beta-CdP2 (space group P43212) | r²SCAN | max. phonon frequency: 468 1/cm | highest zone-centre LO frequency: 468 1/cm | average phonon frequency ⟨ω⟩: 234 1/cm | Debye temperature θ_D from the average phonon frequency: 449 K | largest frequency gap in the phonon band structure: 76 1/cm | zero-point vibrational energy: 43.5 meV per atom
InVF3 (space group No. 221) | r²SCAN+U | max. phonon frequency: 502 1/cm | highest zone-centre LO frequency: 492 1/cm | average phonon frequency ⟨ω⟩: 194 1/cm | Debye temperature θ_D from the average phonon frequency: 373 K | largest frequency gap in the phonon band structure: 74 1/cm | zero-point vibrational energy: 36.1 meV per atom
Mg2ZnRuO6 (space group No. 146) | r²SCAN (remark: may be too low, without LO-TO splitting) | max. phonon frequency: 707 1/cm
trirutile-type nickel tantalate | r²SCAN+U | max. phonon frequency: 886 1/cm | average phonon frequency ⟨ω⟩: 367 1/cm | Debye temperature θ_D from the average phonon frequency: 704 K | largest frequency gap in the phonon band structure: 14 1/cm | zero-point vibrational energy: 68.3 meV per atom | mass-specific isochoric heat capacity at 298 K: 0.328 J/g·K
NbV3O8 (space group Cm) | r²SCAN+U | max. phonon frequency: 934 1/cm | highest zone-centre LO frequency: 931 1/cm | average phonon frequency ⟨ω⟩: 392 1/cm | Debye temperature θ_D from the average phonon frequency: 752 K | largest frequency gap in the phonon band structure: 67 1/cm | zero-point vibrational energy: 72.9 meV per atom
Cs3BP2 (space group No. 15) | r²SCAN+rVV10 | max. phonon frequency: 1169 1/cm | highest zone-centre LO frequency: 1169 1/cm | average phonon frequency ⟨ω⟩: 190 1/cm | Debye temperature θ_D from the average phonon frequency: 365 K | largest frequency gap in the phonon band structure: 632 1/cm | zero-point vibrational energy: 35.4 meV per atom
LiCrBr4 (space group P2/m) | r²SCAN+U+rVV10 | max. phonon frequency: 344 1/cm | highest zone-centre LO frequency: 344 1/cm | average phonon frequency ⟨ω⟩: 162 1/cm | Debye temperature θ_D from the average phonon frequency: 310 K | largest frequency gap in the phonon band structure: 46 1/cm | zero-point vibrational energy: 30.1 meV per atom
MnGaTaO6 (space group No. 102) | r²SCAN+U | max. phonon frequency: 846 1/cm | average phonon frequency ⟨ω⟩: 398 1/cm | Debye temperature θ_D from the average phonon frequency: 763 K | largest frequency gap in the phonon band structure: 39 1/cm | zero-point vibrational energy: 74.0 meV per atom | mass-specific isochoric heat capacity at 298 K: 0.407 J/g·K
Tl3VF6 (space group R-3m) | r²SCAN+U | max. phonon frequency: 544 1/cm | highest zone-centre LO frequency: 544 1/cm
Ba2CoNbO6 (space group No. 139) | r²SCAN+U | max. phonon frequency: 769 1/cm | average phonon frequency ⟨ω⟩: 298 1/cm | Debye temperature θ_D from the average phonon frequency: 571 K | largest frequency gap in the phonon band structure: 104 1/cm | zero-point vibrational energy: 55.3 meV per atom | mass-specific isochoric heat capacity at 298 K: 0.393 J/g·K
Y2TeS2 (space group No. 71) | r²SCAN+rVV10 | max. phonon frequency: 367 1/cm | highest zone-centre LO frequency: 367 1/cm | average phonon frequency ⟨ω⟩: 170 1/cm | Debye temperature θ_D from the average phonon frequency: 325 K | largest frequency gap in the phonon band structure: 19 1/cm | zero-point vibrational energy: 31.5 meV per atom
AgCuCdSiSe4 (space group I-4) | r²SCAN | max. phonon frequency: 414 1/cm | highest zone-centre LO frequency: 414 1/cm | average phonon frequency ⟨ω⟩: 155 1/cm | Debye temperature θ_D from the average phonon frequency: 298 K | largest frequency gap in the phonon band structure: 159 1/cm | zero-point vibrational energy: 28.9 meV per atom
CsC4O2N2H3S (space group No. 12) | r²SCAN | max. phonon frequency: 3214 1/cm | average phonon frequency ⟨ω⟩: 883 1/cm | Debye temperature θ_D from the average phonon frequency: 1695 K | largest frequency gap in the phonon band structure: 1366 1/cm | zero-point vibrational energy: 164.3 meV per atom | mass-specific isochoric heat capacity at 298 K: 0.559 J/g·K
ZnC2O4N4H6 (space group Pc) | r²SCAN+rVV10 | max. phonon frequency: 3481 1/cm | highest zone-centre LO frequency: 3481 1/cm | average phonon frequency ⟨ω⟩: 1046 1/cm | Debye temperature θ_D from the average phonon frequency: 2006 K | largest frequency gap in the phonon band structure: 1595 1/cm | zero-point vibrational energy: 194.5 meV per atom
K2TiF5 (space group Pnma) | r²SCAN+U | max. phonon frequency: 634 1/cm | highest zone-centre LO frequency: 634 1/cm | average phonon frequency ⟨ω⟩: 231 1/cm | Debye temperature θ_D from the average phonon frequency: 444 K | largest frequency gap in the phonon band structure: 0 1/cm | zero-point vibrational energy: 43.0 meV per atom
Sr5NbN5 (space group Pbcm) | r²SCAN | max. phonon frequency: 775 1/cm | highest zone-centre LO frequency: 775 1/cm | average phonon frequency ⟨ω⟩: 263 1/cm | Debye temperature θ_D from the average phonon frequency: 505 K | largest frequency gap in the phonon band structure: 111 1/cm | zero-point vibrational energy: 48.9 meV per atom
NaCrGe2O6 (space group No. 15) | r²SCAN+U | max. phonon frequency: 945 1/cm | highest zone-centre LO frequency: 945 1/cm | average phonon frequency ⟨ω⟩: 399 1/cm | Debye temperature θ_D from the average phonon frequency: 766 K | largest frequency gap in the phonon band structure: 152 1/cm | zero-point vibrational energy: 74.3 meV per atom
ordered CdTe0.75Se0.25 (space group No. 215) | r²SCAN+rVV10 | max. phonon frequency: 182 1/cm | highest zone-centre LO frequency: 182 1/cm | average phonon frequency ⟨ω⟩: 106 1/cm | Debye temperature θ_D from the average phonon frequency: 204 K | largest frequency gap in the phonon band structure: 0 1/cm | zero-point vibrational energy: 19.7 meV per atom
Na2LuMoO4(PO4) (space group No. 73) | r²SCAN | max. phonon frequency: 1160 1/cm | average phonon frequency ⟨ω⟩: 393 1/cm | Debye temperature θ_D from the average phonon frequency: 755 K | largest frequency gap in the phonon band structure: 146 1/cm | zero-point vibrational energy: 73.2 meV per atom | mass-specific isochoric heat capacity at 298 K: 0.499 J/g·K
MgSn(AsO4)2 (space group No. 12) | r²SCAN | max. phonon frequency: 1004 1/cm | highest zone-centre LO frequency: 1004 1/cm | average phonon frequency ⟨ω⟩: 419 1/cm | Debye temperature θ_D from the average phonon frequency: 803 K | largest frequency gap in the phonon band structure: 127 1/cm | zero-point vibrational energy: 77.9 meV per atom
Cs3Mo2O6F3 (space group No. 194) | r²SCAN | max. phonon frequency: 952 1/cm | average phonon frequency ⟨ω⟩: 298 1/cm | Debye temperature θ_D from the average phonon frequency: 572 K | largest frequency gap in the phonon band structure: 388 1/cm | zero-point vibrational energy: 55.5 meV per atom | mass-specific isochoric heat capacity at 298 K: 0.380 J/g·K
Sr3MgPtO6 (space group No. 167) | r²SCAN | max. phonon frequency: 659 1/cm | highest zone-centre LO frequency: 659 1/cm | average phonon frequency ⟨ω⟩: 305 1/cm | Debye temperature θ_D from the average phonon frequency: 585 K | largest frequency gap in the phonon band structure: 72 1/cm | zero-point vibrational energy: 56.7 meV per atom
La3GaOS5 (space group No. 62) | r²SCAN | max. phonon frequency: 448 1/cm | highest zone-centre LO frequency: 448 1/cm | average phonon frequency ⟨ω⟩: 199 1/cm | Debye temperature θ_D from the average phonon frequency: 382 K | largest frequency gap in the phonon band structure: 18 1/cm | zero-point vibrational energy: 37.0 meV per atom
ordered Sn0.5Ge0.5S (space group No. 26) | r²SCAN+rVV10 | max. phonon frequency: 323 1/cm | highest zone-centre LO frequency: 323 1/cm | average phonon frequency ⟨ω⟩: 163 1/cm | Debye temperature θ_D from the average phonon frequency: 314 K | largest frequency gap in the phonon band structure: 38 1/cm | zero-point vibrational energy: 30.4 meV per atom
Cs3Na2SnP3 (space group Cmce) | r²SCAN+rVV10 | max. phonon frequency: 313 1/cm | highest zone-centre LO frequency: 313 1/cm | average phonon frequency ⟨ω⟩: 139 1/cm | Debye temperature θ_D from the average phonon frequency: 266 K | largest frequency gap in the phonon band structure: 7 1/cm | zero-point vibrational energy: 25.8 meV per atom
RbNa7Co2O6 (space group No. 12) | r²SCAN+U | max. phonon frequency: 687 1/cm | highest zone-centre LO frequency: 687 1/cm | average phonon frequency ⟨ω⟩: 250 1/cm | Debye temperature θ_D from the average phonon frequency: 480 K | largest frequency gap in the phonon band structure: 41 1/cm | zero-point vibrational energy: 46.6 meV per atom
cesium orthophosphate (space group No. 62) | r²SCAN | max. phonon frequency: 1034 1/cm | highest zone-centre LO frequency: 1034 1/cm | average phonon frequency ⟨ω⟩: 318 1/cm | Debye temperature θ_D from the average phonon frequency: 609 K | largest frequency gap in the phonon band structure: 339 1/cm | zero-point vibrational energy: 59.1 meV per atom
Ti2B3 (space group No. 63) | r²SCAN | max. phonon frequency: 883 1/cm | average phonon frequency ⟨ω⟩: 504 1/cm | Debye temperature θ_D from the average phonon frequency: 966 K | largest frequency gap in the phonon band structure: 76 1/cm | zero-point vibrational energy: 93.6 meV per atom | mass-specific isochoric heat capacity at 298 K: 0.611 J/g·K
MgAgP (space group No. 216) | r²SCAN | max. phonon frequency: 328 1/cm | highest zone-centre LO frequency: 328 1/cm | average phonon frequency ⟨ω⟩: 176 1/cm | Debye temperature θ_D from the average phonon frequency: 338 K | largest frequency gap in the phonon band structure: 46 1/cm | zero-point vibrational energy: 32.8 meV per atom
PdVO4 (space group No. 109) | r²SCAN (remark: may be too low, without LO-TO splitting) | max. phonon frequency: 718 1/cm
ScMnSi (space group No. 189) | r²SCAN | max. phonon frequency: 368 1/cm | average phonon frequency ⟨ω⟩: 226 1/cm | Debye temperature θ_D from the average phonon frequency: 434 K | largest frequency gap in the phonon band structure: 24 1/cm | zero-point vibrational energy: 42.1 meV per atom | mass-specific isochoric heat capacity at 298 K: 0.525 J/g·K
CsHf2(PO4)3 (space group No. 167) | r²SCAN | max. phonon frequency: 1227 1/cm | average phonon frequency ⟨ω⟩: 469 1/cm | Debye temperature θ_D from the average phonon frequency: 900 K | largest frequency gap in the phonon band structure: 360 1/cm | zero-point vibrational energy: 87.3 meV per atom | mass-specific isochoric heat capacity at 298 K: 0.388 J/g·K